Simulation summary

HSE06 gives Cu₄Sn₂S₂TeSe₃ [P1] a computed bandgap energy of 0.6 eV. optB88-vdW gives BaCu₂Si (barium copper silicide) [Pmmn] (in the BaNi₂Si lattice) a computed bandgap energy of 0.0 eV. r2SCAN+rVV10 predicts that BaNi3 [R-3m] (+1% uniaxial strain along [0001]) has an average volume per atom of 19 Å³/atom. LAK predicts that VSn [I4/mmm] has a D(E) averaged from about 0.2 eV below to about 0.2 eV above EF of 0.782 states/eV per atom, an average band velocity magnitude at EF of 2.965 10⁵ m/s and an energy relative to the P6/mmm phase of 59.63 meV/atom. rev-vdW-DF2 predicts that copper aluminium diselenide [R3m] (remark: doubtful: it includes the strain energy of another functional's geometry) has a formation energy per atom of -0.5 eV atom⁻¹. rVV10 predicts that InPbS₃ (indium lead sulfide) [P3̄1m] has a frequency of the lowest Γ-point optical mode (negative values denote imaginary frequencies) of 29.59 cm^-1. GGA-PBEsol gives ordered Zr₃Sn₀.₅Si₀.₅ [Pm3̄] a D(E) averaged from about 0.4 eV below to about 0.4 eV above EF of 1.231 states/eV per atom, a Hill shear modulus of 43.56 GPa, a Young's modulus E in the Hill approximation of 115.9 GPa, a highest zone-center phonon frequency of the computed cell of 229.9 cm^-1, a mixing enthalpy with respect to Pm3̄n Zr₃Si and Pm3̄n Zr₃Sn of 15.71 meV/atom and a ν_VRH of 0.331. r²SCAN gives ScAuGe (scandium gold germanide) [F4̄3m] (uniaxial [111] strain of +1.6%, laterally clamped) an E_strained − E_unstrained of 2.776 meV/atom and a tension-positive uniaxial stress of 2.913 GPa. SCAN+rVV10 gives LaAgCuAl₃ intermetallic [P6̄m2] (in the LaAgCuZn₃ lattice) a D(E) averaged from about 0.2 eV below to about 0.2 eV above EF of 0.249 states/eV per atom. r²SCAN predicts that CdMgZnSSe₂ [Cc] (-1.5% uniaxial deformation along [010]) has a static relative permittivity of 8. HSE06 predicts that LuIr intermetallic [P6₃/mmc] has a D(E) averaged from about 0.2 eV below to about 0.2 eV above EF of 0.501 states/eV per atom and an average band velocity magnitude at EF of 3.612 10⁵ m/s. r²SCAN gives AgAsF4 [P4/mmm] (remark: doubtful) a reciprocal of the direction-averaged inverse hole effective mass of 6.540 m_0. When unstrained AuSn (P63/mmc) is measured, the density is 11.833 g/cm³ (287.8 K, specific gravity of alloy at this composition). When unstrained AuSn (δ, P63/mmc) is measured, a = 4.323, c = 5.517 Å. r²SCAN predicts that NiAs-type AuSn (-0.5% uniaxial deformation along [0001]) has an a of 4.365 Å, a cell length c of 5.553 Å, a theoretical density of 11.44 g/cc, a mean nearest-neighbour distance of 2.827 Å, a minimum first-shell coordination distance d_min of Au of 2.777 Å and a longest Au–X distance (X = first-shell neighbor) of 2.877 Å. MACE-MPA-0+D3(BJ) (machine-learned potential) predicts that GaS [R-3m] (-3% uniaxial strain along [11-20], other dimensions held) has an E_strained − E_unstrained of 7.447 meV/atom and a tension-positive uniaxial stress of -3.739 GPa. GGA-PBEsol gives LaNiAl3 [I4mm] (remark: without LO-TO splitting) an ω_max(Γ) of 319 cm^-1. GGA-PBEsol predicts that CoNi₂Ga intermetallic [P4/mmm] has a D(E) averaged from about 0.4 eV below to about 0.4 eV above EF of 1.165 states/eV per atom, a spin polarization near EF of -55.15 % and a largest local magnetic moment (spin contribution) of 1.230 μB. r2SCAN0 predicts that Al₃P₂Sb [P3m1] (-0.8% uniaxial deformation along [112̄0]) has a computed minimum vertical band gap of 2.379 eV. HSE06 predicts that PbNb2O6 [C2/m] has a formation energy per atom of -2.4 eV atom⁻¹. PET-OMAD-S (machine-learned potential) gives LiTlO₂ (lithium thallium oxide) [P3m1] a Hill shear modulus of 28.55 GPa, a Young's modulus E in the Hill approximation of 77.37 GPa, a second-order elastic constant C11 of 156.9 GPa, a second-order elastic constant C12 of 81.98 GPa, a second-order elastic constant C13 of 49.85 GPa and a second-order elastic constant C33 of 132.7 GPa. r²SCAN gives Li₆YLuSb₄ (lithium yttrium lutetium antimonide) [C2/m] a theoretical density of 5.222 g/cc, a mean nearest-neighbour distance of 2.795 Å, an a of 16.27 Å, a lattice parameter b of 4.518 Å, a cell length c of 7.819 Å and a ∠(a, c) of the conventional cell of 118.7 degrees. rSCAN predicts that K₂BaS₂ (potassium barium sulfide) [I4/mmm] has a reciprocal of the direction-averaged inverse hole effective mass of 6.687 m_0. PET-OMat-S (machine-learned potential) gives Sc3AuGa3Si2 [P-62m] an average volume per atom of 18 Å³/atom. AM05 predicts that W₂GaC (tungsten gallium carbide) [P6₃/mmc] (pressure: 6 GPa) has a D(E) averaged from about 0.2 eV below to about 0.2 eV above EF of 0.513 states/eV per atom. TM predicts that Cs₂NaTaTe₂Se₂ [C2] has a reciprocal of the direction-averaged inverse hole effective mass of 0.923 m_0 and a mixing enthalpy with respect to I4̄2m Cs₂NaTaSe₄ and I4̄2m Cs₂NaTaTe₄ of 1.863 meV/atom.